Calculated properties

Ti$_4$InC$_2$Te (#187) | r²SCAN (remark: metallic, and in good metals electrons carry most of the heat) | K/μ 1.39 | longitudinal sound velocity 6.57 km s⁻¹ | transverse elastic wave velocity v$_t$ 3.98 km s⁻¹ | average sound velocity 4.39 km s⁻¹ | Debye temperature T$_D$ 529 K | κ$_{ph}$,min 1.3 W m⁻¹ K⁻¹
Rh$_5$PtZn$_6$ (#65) | r²SCAN (remark: metallic, and in good metals electrons carry most of the heat) | K/μ 2.35 | longitudinal sound velocity 5.20 km s⁻¹ | transverse elastic wave velocity v$_t$ 2.71 km s⁻¹ | average sound velocity 3.03 km s⁻¹ | Debye temperature T$_D$ 380 K | κ$_{ph}$,min 1.0 W m⁻¹ K⁻¹
CaCr$_6$Ge$_6$ (#38) | r²SCAN (remark: metallic, and in good metals electrons carry most of the heat) | K/μ 1.09 | longitudinal sound velocity 5.48 km s⁻¹ | transverse elastic wave velocity v$_t$ 3.52 km s⁻¹ | average sound velocity 3.86 km s⁻¹ | Debye temperature T$_D$ 456 K | κ$_{ph}$,min 1.1 W m⁻¹ K⁻¹
Sc$_6$GeP$_2$S$_3$ (#12) | r²SCAN (remark: metallic, and in good metals electrons carry most of the heat) | K/μ 1.44 | longitudinal sound velocity 7.10 km s⁻¹ | transverse elastic wave velocity v$_t$ 4.26 km s⁻¹ | average sound velocity 4.71 km s⁻¹ | Debye temperature T$_D$ 529 K | κ$_{ph}$,min 1.2 W m⁻¹ K⁻¹
Mg$_2$Ir$_3$Sn$_2$ (#166) | r²SCAN (remark: metallic, and in good metals electrons carry most of the heat) | K/μ 2.28 | longitudinal sound velocity 4.41 km s⁻¹ | transverse elastic wave velocity v$_t$ 2.32 km s⁻¹ | average sound velocity 2.59 km s⁻¹ | Debye temperature T$_D$ 296 K | κ$_{ph}$,min 0.74 W m⁻¹ K⁻¹
Ti$_2$CrPt (#123) | r²SCAN (remark: metallic, and in good metals electrons carry most of the heat) | K/μ 2.31 | longitudinal sound velocity 5.27 km s⁻¹ | transverse elastic wave velocity v$_t$ 2.76 km s⁻¹ | average sound velocity 3.09 km s⁻¹ | Debye temperature T$_D$ 375 K | κ$_{ph}$,min 1.0 W m⁻¹ K⁻¹
Ba$_2$Pd$_6$PtSb (#12) | r²SCAN (remark: metallic, and in good metals electrons carry most of the heat) | K/μ 2.49 | longitudinal sound velocity 3.66 km s⁻¹ | transverse elastic wave velocity v$_t$ 1.87 km s⁻¹ | average sound velocity 2.09 km s⁻¹ | Debye temperature T$_D$ 220 K | κ$_{ph}$,min 0.51 W m⁻¹ K⁻¹
LiVSi$_2$O$_6$ clinopyroxene (#15) | r2SCAN+U | K/μ 1.82 | longitudinal sound velocity 8.29 km s⁻¹ | transverse elastic wave velocity v$_t$ 4.67 km s⁻¹ | average sound velocity 5.19 km s⁻¹ | Debye temperature T$_D$ 708 K | κ$_{ph}$,min 2.1 W m⁻¹ K⁻¹
BaNiPu2S4 (Cmcm) | r²SCAN | K/μ 1.81 | longitudinal sound velocity 4.02 km s⁻¹ | transverse elastic wave velocity v$_t$ 2.27 km s⁻¹ | average sound velocity 2.53 km s⁻¹ | Debye temperature T$_D$ 264 K | κ$_{ph}$,min 0.59 W m⁻¹ K⁻¹
Ba$_3$SeS$_2$ (#164) | r2SCAN+rVV10 | K/μ 1.75 | longitudinal sound velocity 4.15 km s⁻¹ | transverse elastic wave velocity v$_t$ 2.37 km s⁻¹ | average sound velocity 2.63 km s⁻¹ | Debye temperature T$_D$ 242 K | κ$_{ph}$,min 0.47 W m⁻¹ K⁻¹
Sc$_3$Pd$_3$Ge$_2$Si (#189) | r²SCAN (remark: metallic, and in good metals electrons carry most of the heat) | K/μ 2.03 | longitudinal sound velocity 5.70 km s⁻¹ | transverse elastic wave velocity v$_t$ 3.11 km s⁻¹ | average sound velocity 3.47 km s⁻¹ | Debye temperature T$_D$ 403 K | κ$_{ph}$,min 1.0 W m⁻¹ K⁻¹
LiMnVO$_4$ (#63) | r2SCAN+U | K/μ 2.08 | longitudinal sound velocity 6.65 km s⁻¹ | transverse elastic wave velocity v$_t$ 3.60 km s⁻¹ | average sound velocity 4.02 km s⁻¹ | Debye temperature T$_D$ 533 K | κ$_{ph}$,min 1.5 W m⁻¹ K⁻¹
LaPt$_2$CuAl (#119) | r²SCAN (remark: metallic, and in good metals electrons carry most of the heat) | K/μ 5.21 | longitudinal sound velocity 3.81 km s⁻¹ | transverse elastic wave velocity v$_t$ 1.49 km s⁻¹ | average sound velocity 1.69 km s⁻¹ | Debye temperature T$_D$ 188 K | κ$_{ph}$,min 0.53 W m⁻¹ K⁻¹
Ca$_7$Si$_3$N$_2$ (#10) | r²SCAN (remark: metallic, and in good metals electrons carry most of the heat) | K/μ 1.37 | longitudinal sound velocity 6.51 km s⁻¹ | transverse elastic wave velocity v$_t$ 3.96 km s⁻¹ | average sound velocity 4.37 km s⁻¹ | Debye temperature T$_D$ 464 K | κ$_{ph}$,min 1.0 W m⁻¹ K⁻¹
Y$_2$Rh$_2$Si (#15) | r²SCAN (remark: metallic, and in good metals electrons carry most of the heat) | K/μ 3.50 | longitudinal sound velocity 4.73 km s⁻¹ | transverse elastic wave velocity v$_t$ 2.15 km s⁻¹ | average sound velocity 2.43 km s⁻¹ | Debye temperature T$_D$ 269 K | κ$_{ph}$,min 0.70 W m⁻¹ K⁻¹
Mn$_7$F$_{16}$ (#148) | r2SCAN+U | K/μ 2.71 | longitudinal sound velocity 5.35 km s⁻¹ | transverse elastic wave velocity v$_t$ 2.66 km s⁻¹ | average sound velocity 2.99 km s⁻¹ | Debye temperature T$_D$ 372 K | κ$_{ph}$,min 1.0 W m⁻¹ K⁻¹